Simulation summary

Q: What does DFT (r2SCAN) give for Sc<sub>6</sub>AsS<sub>4</sub> [Cmcm]?
A: The lowest optical phonon at the zone centre (negative if imaginary) is -61.11 cm⁻¹.

Q: What does PET-OMat-S (machine-learned potential) give for Co2Ge3Si [Aem2]?
A: The lowest optical phonon at the zone centre (negative if imaginary) is 118.0 cm⁻¹.